Simulation summary

Within HSE06, Ti on Hf's site in HfZrO4 (Cmmm) (remark: this charge state isn't settled) is found to have a closest titanium–oxygen distance, charge state -2 of 2.15 Å and a Ti dopant offset from the lattice site at q = -2 of 0.00 Å.
The Ti interstitial (Ti_i) in ZrO2 (P4_2/nmc, #137) was studied in DD-RSH-CAM (remark: this charge state isn't settled), where its closest titanium–oxygen distance, charge state +4 equals 1.89 Å, its closest titanium–oxygen distance, charge state +2 equals 2.08 Å, its closest titanium–oxygen distance, charge state +1 equals 2.14 Å and its closest titanium–oxygen distance, charge state 0 equals 2.14 Å.
Within r²SCAN, Si-site Ti (Ti_Si) in sinoite (Si2ON2) is found to have a closest titanium–oxygen distance, charge state 0 of 1.80 Å, a Ti dopant offset from the lattice site at q = 0 of 0.10 Å, a closest titanium–oxygen distance, charge state -1 of 1.85 Å, a Ti dopant offset from the lattice site at q = -1 of 0.20 Å, a closest titanium–oxygen distance, charge state -2 of 1.83 Å and a Ti dopant offset from the lattice site at q = -2 of 0.50 Å.
Within HSE06, Ce-site Ti (Ti_Ce) in ceria (CeO2) is found to have a closest titanium–oxygen distance, charge state +4 of 1.89 Å, a Ti dopant offset from the lattice site at q = +4 of 0.75 Å, a closest titanium–oxygen distance, charge state +3 of 1.85 Å, a Ti dopant offset from the lattice site at q = +3 of 0.72 Å, a closest titanium–oxygen distance, charge state +2 of 1.88 Å and a Ti dopant offset from the lattice site at q = +2 of 0.58 Å.
Li-site Ti (Ti_Li) in ferroelectric LiTaO3 (R3c, #161) was studied in DD-RSH-CAM, where its closest titanium–oxygen distance, charge state 0 equals 2.10 Å, its Ti dopant offset from the lattice site at q = 0 equals 0.28 Å, its closest titanium–oxygen distance, charge state -1 equals 2.09 Å and its Ti dopant offset from the lattice site at q = -1 equals 0.33 Å.
Within r²SCAN, the Ti interstitial (Ti_i) in monoclinic HfO2 (remark: this charge state isn't settled) is found to have a closest titanium–oxygen distance, charge state +2 of 1.93 Å and a closest titanium–oxygen distance, charge state 0 of 2.04 Å.
Within HSE06, Ti on Sn's site in alpha-SnO (P4/nmm) (remark: this charge state isn't settled) is found to have a closest titanium–oxygen distance, charge state +1 of 1.94 Å and a Ti dopant offset from the lattice site at q = +1 of 0.51 Å.
Within HSE06, La-site Ti (Ti_La) in A-La2O3 is found to have a closest titanium–oxygen distance, charge state -2 of 1.94 Å, a Ti dopant offset from the lattice site at q = -2 of 0.92 Å, a closest titanium–oxygen distance, charge state -4 of 1.98 Å, a Ti dopant offset from the lattice site at q = -4 of 0.45 Å, a closest titanium–oxygen distance, charge state -5 of 1.97 Å and a Ti dopant offset from the lattice site at q = -5 of 0.48 Å.
Within HSE06, the Ti interstitial (Ti_i) in α-TeO2 (P4_12_12, #92) (remark: this charge state isn't settled) is found to have a closest titanium–oxygen distance, charge state +4 of 1.72 Å, a closest titanium–oxygen distance, charge state +2 of 1.80 Å and a closest titanium–oxygen distance, charge state 0 of 1.76 Å.
Within HSE06, Ti on Dy's site in Dy2O3 (Ia-3) (on the 8a site with 6 O neighbours at a mean 2.28 Å) is found to have a closest titanium–oxygen distance, charge state +1 of 1.99 Å, a Ti dopant offset from the lattice site at q = +1 of 0.02 Å, a closest titanium–oxygen distance, charge state 0 of 2.12 Å, a Ti dopant offset from the lattice site at q = 0 of 0.00 Å, a closest titanium–oxygen distance, charge state -1 of 2.25 Å and a Ti dopant offset from the lattice site at q = -1 of 0.00 Å.
Ga-site Ti (Ti_Ga) in α-Ga2O3 was studied in HSE06, where its closest titanium–oxygen distance, charge state +1 equals 1.86 Å, its Ti dopant offset from the lattice site at q = +1 equals 0.00 Å, its closest titanium–oxygen distance, charge state 0 equals 1.94 Å and its Ti dopant offset from the lattice site at q = 0 equals 0.05 Å.
Within DD-RSH-CAM, the Ti interstitial (Ti_i) in rhombohedral LaAlO3 (R-3c, #167) (remark: the guest may have taken a host atom's site) is found to have a closest titanium–oxygen distance, charge state +4 of 1.79 Å.
Within r²SCAN, Ge-site Ti (Ti_Ge) in rutile GeO2 is found to have a closest titanium–oxygen distance, charge state 0 of 1.93 Å and a Ti dopant offset from the lattice site at q = 0 of 0.00 Å.
Ti on Be's site in wurtzite BeO (P63mc) was studied in HSE06, where its closest titanium–oxygen distance, charge state -1 equals 1.97 Å, its Ti dopant offset from the lattice site at q = -1 equals 0.23 Å, its closest titanium–oxygen distance, charge state -4 equals 1.93 Å and its Ti dopant offset from the lattice site at q = -4 equals 0.46 Å.
Within HSE06, Li-site Ti (Ti_Li) in ferroelectric LiNbO3 (R3c, #161) is found to have a closest titanium–oxygen distance, charge state 0 of 1.93 Å and a Ti dopant offset from the lattice site at q = 0 of 0.16 Å.
Cu-site Ti (Ti_Cu) in cuprite Cu2O was studied in r²SCAN, where its closest titanium–oxygen distance, charge state +2 equals 1.88 Å and its Ti dopant offset from the lattice site at q = +2 equals 1.09 Å.
Within DD-RSH-CAM, Zn-site Ti (Ti_Zn) in ZnInGaO4 (R3m, #160) is found to have a closest titanium–oxygen distance, charge state +2 of 1.83 Å, a Ti dopant offset from the lattice site at q = +2 of 0.06 Å, a closest titanium–oxygen distance, charge state +1 of 1.91 Å and a Ti dopant offset from the lattice site at q = +1 of 0.14 Å.
Ti on Al's site in alpha-Al2O3 (R-3c) was studied in DD-RSH-CAM (remark: this charge state isn't settled), where its closest titanium–oxygen distance, charge state -3 equals 2.07 Å and its Ti dopant offset from the lattice site at q = -3 equals 0.22 Å.
Within HSE06, the Ti interstitial (Ti_i) in tetragonal rutile SnO2 (remark: this charge state isn't settled) is found to have a closest titanium–oxygen distance, charge state +4 of 1.87 Å and a closest titanium–oxygen distance, charge state +3 of 1.90 Å.
Within HSE06, the Ti interstitial (Ti_i) in rock-salt MgO is found to have a closest titanium–oxygen distance, charge state +3 of 1.91 Å, a closest titanium–oxygen distance, charge state +2 of 1.83 Å, a closest titanium–oxygen distance, charge state +1 of 1.97 Å and a closest titanium–oxygen distance, charge state 0 of 1.76 Å.
Within HSE06, the Ti interstitial (Ti_i) in WO3 (P2_1/c, #14) (remark: this charge state isn't settled) is found to have a closest titanium–oxygen distance, charge state +4 of 1.94 Å and a closest titanium–oxygen distance, charge state +3 of 1.92 Å.
Within r²SCAN, Ta-site Ti (Ti_Ta) in B-Ta2O5 (remark: this charge state isn't settled) is found to have a closest titanium–oxygen distance, charge state +1 of 1.79 Å and a Ti dopant offset from the lattice site at q = +1 of 0.21 Å.